Computed values

MgCeNi₄ [F-43m], calcium-for-magnesium substitution, 1 in every 8 substituted
functional: DFT (PBEsol)
remark: doubtful: the moment doesn't fit the electron count, so bands are partly filled on this k-mesh
total spin magnetic moment of the cell: 1.069 Bohr magnetons
maximum spin magnetic moment on a single atom: 0.054 Bohr magnetons

Ti₄WAl₂C₃ [R3m], neutral antisite aluminum on the tungsten sublattice, 40-atom simulation cell, with respect to the elemental phases
functional: PET-MAD-S 1.6 (machine-learned potential)
formation energy E_f: 0.7 eV